crystal & symmetry & functional & result \\
\hline
CsSrVS$_{4}$ & P2$_{1}$/m, monoclinic & r2SCAN+rVV10 & field gradient Vzz (Cs) 4.58 ×10²¹ V/m²; field gradient's asymmetry (Cs) 0.17; quadrupole coupling size (Cs) 0.379 MHz; highest NQR line (Cs) 0.081 MHz; field gradient Vzz (Sr) 4.26 ×10²¹ V/m²; field gradient's asymmetry (Sr) 0.76 \\
CsSrLaBr$_{6}$ & P$\bar{3}$1c, trigonal & r2SCAN+rVV10 & field gradient Vzz (Br) -4.44 ×10²¹ V/m²; field gradient's asymmetry (Br) 0.85; quadrupole coupling size (Br) 33.2 MHz; highest NQR line (Br) 18.5 MHz \\
RbNdSnBr$_{6}$ & P312, trigonal & r2SCAN+rVV10 & field gradient Vzz (Rb) 0.57 ×10²¹ V/m²; field gradient's asymmetry (Rb) 0.00; quadrupole coupling size (Rb) 1.85 MHz; highest NQR line (Rb) 0.925 MHz; field gradient Vzz (Sn) 0.143 ×10²¹ V/m²; field gradient's asymmetry (Sn) 0.00 \\
LuAg$_{2}$ScO$_{4}$ & P$\bar{3}$m1, trigonal & r2SCAN & field gradient Vzz (Sc) 4.73 ×10²¹ V/m²; field gradient's asymmetry (Sc) 0.00; quadrupole coupling size (Sc) 25.2 MHz; highest NQR line (Sc) 5.39 MHz \\
Ba$_{5}$Al$_{2}$Sn$_{5}$ & C2/m, monoclinic & r2SCAN & field gradient Vzz (Al) 2.26 ×10²¹ V/m²; field gradient's asymmetry (Al) 0.03; quadrupole coupling size (Al) 8.01 MHz; highest NQR line (Al) 2.40 MHz \\
CoRuSb6 & C2/m & r2SCAN & field gradient Vzz (Co) -0.83 ×10²¹ V/m²; field gradient's asymmetry (Co) 0.93; quadrupole coupling size (Co) 8.47 MHz; highest NQR line (Co) 1.64 MHz; field gradient Vzz (Ru) 3.32 ×10²¹ V/m²; field gradient's asymmetry (Ru) 0.17 \\
chalcopyrite AgInSe2 & I-42d & r2SCAN+rVV10 & field gradient Vzz (Ag) 2.29 ×10²¹ V/m²; field gradient's asymmetry (Ag) 0.00; field gradient Vzz (In) -0.147 ×10²¹ V/m²; field gradient's asymmetry (In) 0.00; quadrupole coupling size (In) 2.74 MHz; highest NQR line (In) 0.457 MHz \\
AgReBr$_{6}$ & R$\bar{3}$, rhombohedral & r2SCAN+rVV10 & field gradient Vzz (Br) 30.7 ×10²¹ V/m²; field gradient's asymmetry (Br) 0.35; quadrupole coupling size (Br) 229 MHz; highest NQR line (Br) 117 MHz \\
TiNbC2 & R-3m & r2SCAN & field gradient Vzz (Ti) 0.56 ×10²¹ V/m²; field gradient's asymmetry (Ti) 0.00; quadrupole coupling size (Ti) 3.32 MHz; highest NQR line (Ti) 0.712 MHz; field gradient Vzz (Nb) -1.11 ×10²¹ V/m²; field gradient's asymmetry (Nb) 0.00 \\
RbRhIO$_{6}$ & P312, trigonal & r2SCAN & field gradient Vzz (I) 9.47 ×10²¹ V/m²; field gradient's asymmetry (I) 0.09; quadrupole coupling size (I) 158 MHz; highest NQR line (I) 47.2 MHz; field gradient Vzz (O) -13.5 ×10²¹ V/m²; field gradient's asymmetry (O) 0.95 \\
WPt$_{3}$ & I4/mmm, tetragonal & r2SCAN & field gradient Vzz (W) 5.47 ×10²¹ V/m²; field gradient's asymmetry (W) 0.00 \\
Y2Cu2In3 & C2/m & r2SCAN & field gradient Vzz (Y) 1.88 ×10²¹ V/m²; field gradient's asymmetry (Y) 0.38; field gradient Vzz (Cu) 2.19 ×10²¹ V/m²; field gradient's asymmetry (Cu) 0.78; quadrupole coupling size (Cu) 11.7 MHz; highest NQR line (Cu) 6.39 MHz \\